Calculated properties

ωB97X-D3(BJ) predicts that Pt(CH3)F5 + Al(CH3)3 → Pt(CH3)2F4 + Al(CH3)2F (gas-phase ligand exchange) (remark: a species has a lower, rearranged form; a species is a high-lying triplet, not what would really form) has a d(Pt-F) for the reacting bond of reactant 1 of 1.98 Å, a MBO of the reacting Pt–F bond in reactant 1 of 0.68 and a Pt Hirshfeld charge (first reactant) of 0.90 e.